DFT results

According to HSE06-D3(BJ)//r2SCAN+rVV10, the reaction N-H* + Ru(EtCp)(NC4H4) → N-Ru(EtCp)* + pyrrole (Ru(EtCp)(NC4H4) = (ethylcyclopentadienyl)(pyrrolyl)ruthenium) at a full inhibitor layer of acetylacetone (enol) (bound by Hacac + NH2* → C5H7O2* + NH3; 3.4 per nm²) on NH2/NH-terminated amorphous Si3N4 (4.3 NH2/nm², 4.3 NH/nm²) (lateral cell area: 1.16 nm²) (remark: not checked against measurements; from a constrained structure, not a true saddle; its edge-sharing tetrahedra may be unusually reactive; one patch of a glass that a learned potential made; the slab has a lower form) has a transition-state energy referenced to the reactants at infinite separation of 5.30 eV, an activation barrier from the adsorbed state of 6.04 eV and an inhibitor-induced shift in transition-state energy (inhibited minus uninhibited surface, each at its best site) of 5.05 eV.
At the r2SCAN meta-GGA level, O-site F neighboring a F interstitial defect in m-hafnium(IV) oxide (O site (3 × Hf, 2.04–2.14 Å), q = 0) shows a Bader charge of one O atom 3.6 Å from the defect center of -1.29 e, a Bader charge of one O atom 4.5 Å from the defect center of -1.34 e and a Bader charge of one Hf atom 4.8 Å from the defect center of 2.66 e.
At the r2SCAN meta-GGA level, the Σ17 (223) twin boundary in B20 CoSi (remark: not checked against measurements) shows a bulk cleavage energy on the grain boundary planes of 4.90 J m⁻².
According to transition-state theory on ωB97M-V//r2SCAN+rVV10, the reaction O-H* + GaMe3 → O-GaMe2* + CH4 (first ligand exchange) on monoclinic ZrO2(-111) with a bridging hydroxyl coverage of 4.5 OH/nm² (1.33 nm² slab cell) (remark: r2SCAN+rVV10 missed its lab check on barriers) has a log10 of the rate in s⁻¹ per unoccupied site for gas-phase reactant at 1 Torr crossing the barrier at 300 °C of 0.7, a log10 of the rate in s⁻¹ per unoccupied site for gas-phase reactant at 1 Torr crossing the barrier at 400 °C of 0.5, a log10 of the surface reaction rate constant in s⁻¹, starting from the adsorbed state, at 100 °C of -2.0, a log10 of the surface reaction rate constant in s⁻¹, starting from the adsorbed state, at 200 °C of 1.1, a log10 of the surface reaction rate constant in s⁻¹, starting from the adsorbed state, at 300 °C of 3.1 and a log10 of the surface reaction rate constant in s⁻¹, starting from the adsorbed state, at 400 °C of 4.5.
At the rev-vdW-DF2 level, *BH3 → *BH2 + *H on (CH3)3CN*-precovered Mo(110), 2.9 (CH3)3CN* nm⁻² (simulation cell of 1.75 nm² in the surface plane) (remark: this method missed its lab check on clean surfaces' barriers; the barrier may be too high, as the path starts above the reactants' lowest state; the clean surface's cell may differ in width) shows an ETS(covered) − ETS(clean), both relative to the gas phase of 0.11 eV.
According to harmonic transition-state theory on r2SCAN+rVV10//rev-vdW-DF2, the reaction RuO(PhEt)* → RuO* + PhEt* on Ru(10-15) (PhEt: ethylbenzene) (remark: the same calculation in rev-vdW-DF2 missed its lab check on barriers; the barrier may be too low, as DFT didn't follow the whole path) has a decadic logarithm of the forward rate coefficient in s⁻¹ at 200 °C of 9.9, a decadic logarithm of the forward rate coefficient in s⁻¹ at 300 °C of 10.5, a decadic logarithm of the forward rate coefficient in s⁻¹ at 400 °C of 10.8 and a log10(k_rev/s⁻¹) at 300 °C, per site at unit coverages of 6.6.
According to transition-state theory on rev-vdW-DF2//r2SCAN+rVV10, the reaction O-GaMe2* + H2O → O-GaMe(OH)* + CH4 (co-reactant's ligand exchange; following O-H* + GaMe3 → O-GaMe2* + CH4; the grafted Ga is bonded to one O and one OH of the surface) on (010)-oriented β-Ga2O3 with a hydroxylated surface, 5.8 terminal and 5.8 bridge-bonded OH per nm² (1.37 nm² slab cell) (remark: r2SCAN+rVV10 missed its lab check on barriers) has a log10 of the rate in s⁻¹ per unoccupied site for gas-phase reactant at 1 Torr crossing the barrier at 100 °C of 0.5, a log10 of the rate in s⁻¹ per unoccupied site for gas-phase reactant at 1 Torr crossing the barrier at 200 °C of 0.7, a log10 of the rate in s⁻¹ per unoccupied site for gas-phase reactant at 1 Torr crossing the barrier at 300 °C of 0.9, a log10 of the rate in s⁻¹ per unoccupied site for gas-phase reactant at 1 Torr crossing the barrier at 400 °C of 1.0, a log10 of the surface reaction rate constant in s⁻¹, starting from the adsorbed state, at 100 °C of 2.6 and a log10 of the surface reaction rate constant in s⁻¹, starting from the adsorbed state, at 200 °C of 4.8.
According to HSE06 (relaxed in HSE06), the fluorine-on-oxygen substitutional defect in InGaZnO4 (amorphous, 3 K/ps cooling) (O site originally coordinated by Zn (1.99 Å) and two In (2.03 and 2.05 Å)) (remark: a learned potential made the glass; not checked against measurements; one site in one model; the ion has left its site, so it's more like an interstitial near a neutral vacancy) has an Ec − ε(1+/1-) of -0.62 eV.